Computed values

orthorhombic Br4 Li2 Mg1 in Cmmm, (010) surface plane, outermost layer MgBr<sub>2</sub>, subsurface Br, from the bulk band edges by HSE06 hybrid DFT -> electron affinity (EA) 1.80 eV
cubic Bi1 Rb3 Se3 in P2<sub>1</sub>3, (100) surface plane, outermost layer Se, subsurface Rb, from the bulk band edges by r2SCAN+rVV10 -> electron affinity (EA) 1.95 eV
monoclinic O7 Rb2 U2 in P2<sub>1</sub>/c, (010) surface plane, outermost layer 2 O, subsurface RbUO, from the bulk band edges by r2SCAN meta-GGA -> electron affinity (EA) 2.33 eV
orthorhombic B1 F1 N2 Sr2 in Pnma, (100) surface plane, outermost layer Sr, subsurface F, from the bulk band edges by HSE06 hybrid DFT -> electron affinity (EA) -0.28 eV
LiZn(SO4)F in Pnma, (101) surface, ending in half a plane of Li over F, from the bulk band edges by HSE06 hybrid DFT -> electron affinity (EA) 1.01 eV
Ba2InTaO6 in Fm-3m, (110) surface, ending in 2 O over Ba2InTaO2, from the bulk band edges by r2SCAN meta-GGA -> electron affinity (EA) 1.54 eV
orthorhombic H5 Na3 Ni1 in Cmcm, (110) surface plane, outermost layer H, subsurface Na, from the bulk band edges by HSE06 hybrid DFT -> electron affinity (EA) 2.71 eV
monoclinic Fe2 O7 Rb8 in P2<sub>1</sub>/c, (110) surface plane, outermost layer Rb, subsurface O and Rb, from the bulk band edges by r2SCAN+U -> electron affinity (EA) 0.07 eV
tetragonal Ba1 Ca4 Cu2 N4 in P4/ncc, (110) surface plane, outermost layer a half layer of Ba, subsurface CuN<sub>2</sub>, from the bulk band edges by r2SCAN meta-GGA -> electron affinity (EA) 1.63 eV
rhombohedral Ca1 La1 P1 S1 in R3m, (10-17) surface plane, outermost layer a half layer of Ca, subsurface S, from the bulk band edges by HSE06 hybrid DFT -> electron affinity (EA) 2.61 eV
SrNiO3 in P63mc, (11-20) surface, ending in O over SrNiO, from the bulk band edges by HSE06 hybrid DFT -> electron affinity (EA) 4.28 eV
tetragonal Ba1 Hf2 O6 Sr1 in I-42m, (101) surface plane, outermost layer a half layer of BaO, subsurface O, from the bulk band edges by r2SCAN meta-GGA -> electron affinity (EA) 1.71 eV
rhombohedral O3 Sc1 Y1 in R-3, (0001) surface plane, outermost layer Y, subsurface 3 O, from the bulk band edges by r2SCAN meta-GGA -> electron affinity (EA) -1.07 eV
MgZnTe2 in I-42d, (101) surface, ending in half a plane of Te over Mg, from the bulk band edges by r2SCAN+rVV10 -> electron affinity (EA) 3.49 eV
cubic ZnIn2S4 in Fd-3m, (211) surface, ending in half a plane of InS2 over ZnInS2, from the bulk band edges by HSE06 hybrid DFT -> electron affinity (EA) 5.41 eV
CaSnO3 in Pnma, (001) surface, ending in 2 O over O, from the bulk band edges by r2SCAN meta-GGA -> electron affinity (EA) 3.51 eV
rhombohedral B2 Ba1 Ga2 O7 in R32, (10-14) surface plane, outermost layer O, subsurface Ga, O and O, from the bulk band edges by r2SCAN meta-GGA -> electron affinity (EA) 1.84 eV
Al4Cr2O9 in P-3c1, (0001) surface, ending in Al over 3 O, from the bulk band edges by r2SCAN+U -> electron affinity (EA) 2.12 eV
rhombohedral Al7 S10 in R32, (11-20) surface plane, outermost layer 2 S, subsurface 2 Al, from the bulk band edges by HSE06 hybrid DFT -> electron affinity (EA) 3.69 eV
hexagonal Ba2 Cr1 Nb1 O6 in P6<sub>3</sub>/mmc, (11-22) surface plane, outermost layer O (out of BaO<sub>3</sub>), subsurface a half layer of BaO, O, Nb, BaO<sub>2</sub> (out of BaO<sub>3</sub>), Cr, BaO<sub>3</sub>, Cr, BaO<sub>3</sub>, Nb, O, BaO, O, Nb, BaO<sub>3</sub> and Cr, from the bulk band edges by HSE06 hybrid DFT -> electron affinity (EA) 2.29 eV
ZnCr2SnO6 in R3, (01-15) surface, ending in O over Zn, from the bulk band edges by HSE06 hybrid DFT -> electron affinity (EA) 2.97 eV
orthorhombic La2 N5 Ti1 V1 in Cmc2<sub>1</sub>, (100) surface plane, outermost layer La2 N5 Ti1 V1, subsurface La2 N5 Ti1 V1, from the bulk band edges by HSE06 hybrid DFT -> electron affinity (EA) 2.10 eV
LaCrSe3 in Pnma, (101) surface, ending in Se over La, from the bulk band edges by r2SCAN meta-GGA -> electron affinity (EA) 4.73 eV
Cu6Zn3As4S12 in R3, (11-20) surface, ending in CuS over CuS and S, from the bulk band edges by HSE06 hybrid DFT -> electron affinity (EA) 3.98 eV
GaAl3N4 in P-43m, (110) surface, ending in Al2N2 over GaAlN2, from the bulk band edges by r2SCAN meta-GGA -> electron affinity (EA) 2.27 eV
monoclinic Ba3 O20 Si4 Te1 Zn6 in C2/m, (110) surface plane, outermost layer O, subsurface Zn (out of ZnO) and O, from the bulk band edges by HSE06 hybrid DFT -> electron affinity (EA) 2.53 eV
monoclinic Ge5 Si11 in Cm, (001) surface plane, outermost layer a half layer of Ge, subsurface Si, from the bulk band edges by r2SCAN meta-GGA -> electron affinity (EA) 4.14 eV
triclinic Cu3 La8 O16 in P1, (010) surface plane, outermost layer 2 O, subsurface La, from the bulk band edges by HSE06 hybrid DFT -> electron affinity (EA) 4.13 eV
triclinic Mn3 Nd2 S12 Sb4 in P-1, (01-1) surface plane, outermost layer S, subsurface Sb, from the bulk band edges by r2SCAN meta-GGA (remark: 4f levels left out) -> electron affinity (EA) 3.95 eV
orthorhombic B14 Ca1 Mg1 in Imma, (010) surface plane, outermost layer CaMg, subsurface B, from the bulk band edges by r2SCAN meta-GGA -> electron affinity (EA) 2.44 eV
CdZnSe2 in Cm, (30-1) surface, ending in Se over Cd2Zn2Se3, from the bulk band edges by HSE06 hybrid DFT -> electron affinity (EA) 4.34 eV
monoclinic Ag1 Ga1 S1 Se1 in Cc, (110) surface plane, outermost layer Ag, subsurface Se, from the bulk band edges by r2SCAN meta-GGA -> electron affinity (EA) 4.47 eV